Q: What does r2SCAN give for a vacancy on the O sublattice neighboring Si replacing Zr (VO–SiZr) in monoclinic zirconia (charge -1, at a 3-fold site of O, C1 symmetry, atom: the defect's Si, with 2 O and 1 Zr as neighbours)?
A: The maximum eigenvalue of the atom's 3×3 on-site Hessian block (all other atoms frozen) is 24.5 eV/Å², the on-site force constant along the intermediate principal axis (all other atoms fixed) is 18.9 eV/Å² and the on-site force constant along the softest direction (all other atoms fixed) is 6.59 eV/Å².

Q: What does r2SCAN give for Li in an interstitial position neighboring a B substitutional (Li_i–B_Ge) in diamond-cubic germanium in Fd-3m (at the measured lattice, charge 0, C3v symmetry, atom: the defect's B, with 4 Ge and 1 Li as neighbours) (remark: may depend on the cell's size and k-points)?
A: The maximum eigenvalue of the atom's 3×3 on-site Hessian block (all other atoms frozen) is 12.2 eV/Å², the on-site force constant along the intermediate principal axis (all other atoms fixed) is 9.06 eV/Å² and the on-site force constant along the softest direction (all other atoms fixed) is 9.04 eV/Å².